{"compound": "Ca₂TcSiO₆", "space_group": "P2₁/c, no. 14", "method": "hybrid DFT (HSE06)", "largest atomic magnetic moment [Bohr magnetons]": 1.68, "Js [T]": 0.00, "energetic preference for ferromagnetism over the lowest-lying alternative ordering [meV per magnetic atom]": -19}
{"compound": "Nb2Fe", "space_group": "P42/mnm", "method": "DFT (r2SCAN)", "net magnetic moment μ [μB/atom]": 0.00}
{"compound": "GeRu₂O₅", "space_group": "P1̄, no. 2", "system": "spin-unpolarized", "method": "DFT (r2SCAN)", "ΔHf [eV atom⁻¹]": -1.15}
{"compound": "Cu3MnTc4O12", "space_group": "Im-3", "method": "r²SCAN+U+rVV10", "largest atomic magnetic moment [Bohr magnetons]": 4.61, "Js [T]": 0.00, "energetic preference for ferromagnetism over the lowest-lying alternative ordering [meV per magnetic atom]": -4.5}
{"compound": "LuCuO3", "space_group": "Cmc21", "system": "(310) surface", "method": "r²SCAN+U", "surface energy [J m-2]": 0.82}
{"compound": "BeSiN2", "space_group": "R32", "system": "(02-21) surface", "method": "DFT (r2SCAN)", "remark": "may be polar", "surface energy [J m-2]": 1.86}
{"compound": "HfFe₃Ag₂As₄", "space_group": "Pm, no. 6", "method": "r²SCAN+rVV10", "V/N [Å³/atom]": 16.7}
{"compound": "RuOs2O6", "space_group": "Pnnm", "method": "DFT (r2SCAN)", "mass density [g/cm3]": 10.04, "formation energy with respect to competing phases [meV/atom]": 1, "cohesive energy [eV atom⁻¹]": 5.51, "electronic DOS g(EF) [per eV per atom]": 0.33}
{"compound": "Ga2V4S7", "space_group": "R3m", "method": "hybrid DFT (HSE06)", "calculated minimum direct band gap [eV]": 1.53}
{"compound": "Ag2Se", "space_group": "P-3m1", "method": "r²SCAN+D4", "net magnetic moment μ [μB/atom]": 0.00}
{"compound": "baryte (BaSO₄)", "system": "(210) slab", "method": "DFT (r2SCAN)", "surface energy [J m-2]": 0.40}
{"compound": "Fe3Mo5O12", "space_group": "P1", "system": "start: HSE06", "method": "G0W0@HSE06", "bandgap from single-shot GW on top of HSE06 [eV]": 1.53, "spin-conserving Eg^dir (G0W0/HSE06) [eV]": 1.53, "splitting between majority- and minority-spin conduction band edges in HSE06-based G0W0 [eV]": 1.10, "VBM spin splitting (G0W0, HSE06 starting point) [eV]": 0.55}
{"compound": "Ga₂SiS₅", "space_group": "Cmc2₁, no. 36", "method": "r²SCAN+rVV10", "V/N [Å³/atom]": 21.3}
{"compound": "TiTa₄Se₅S₃", "space_group": "P6₃mc, no. 186", "method": "r²SCAN+rVV10", "mass density [g/cm3]": 8.27, "formation energy with respect to competing phases [meV/atom]": 6, "cohesive energy [eV atom⁻¹]": 5.88, "electronic DOS g(EF) [per eV per atom]": 0.32}
{"compound": "PdRuO₂", "space_group": "C2/m, no. 12", "system": "spin-unpolarized", "method": "DFT (r2SCAN)", "ΔHf [eV atom⁻¹]": -0.71}
{"compound": "MgIn₂Ga", "space_group": "I4/mcm, no. 140", "method": "DFT (r2SCAN)", "V/N [Å³/atom]": 22.8}